Calculated properties

1. Bi$_{3}$SbGa$_{2}$Te$_{9}$ (Cm), atomically thin sheet, 1 monolayer: r²SCAN+rVV10 (remark: doubtful) electron affinity 4.63 eV
2. Y$_{3}$C$_{2}$ (yttrium carbide) (R$\bar{3}$m), (11$\bar{2}$0) surface, 9.0 Å thick film: AM05 (remark: doubtful: it includes the strain energy of another functional's geometry) surface energy 1.58 J/m2
3. SiGe (Pmma): LDA calculated widest gap near the Fermi level 0.442 eV, calculated gap between filled and empty levels 0.442 eV [observed: Si0.5Ge0.5 (alloy, amorphous): optical gap 1.45 eV (film, hydrogenated a-Si,Ge:H, about 50 at.% Ge, glow discharge, Tauc plot)]
4. Fe$_{5}$Al$_{4}$Si (iron aluminum silicide) (P4/mmm): MACE-MPA-0 (machine-learned potential) volume 11.3 Å³/atom
5. Pd$_{3}$Sn intermetallic (I4/mmm), (100) surface, 8.1 Å thick film: r²SCAN work function 4.58 eV
6. MgGa$_{2}$SiN$_{4}$ (I$\bar{4}$2m), Ge at the Ga position, 1 in every 10 substituted: PBEsol substitution energy 2.42 eV
7. Mg$_{2}$RhGa intermetallic (P6$_{3}$/mmc), neutral native Rh interstitial, 32-atom simulation cell, with respect to the elemental phases: PBEsol formation energy -1.41 eV
8. FeCo$_{4}$Ni$_{7}$ intermetallic (P$\bar{1}$), (001) surface, 18.0 Å thick film: MEAM (force field) surface energy 1.70 J/m2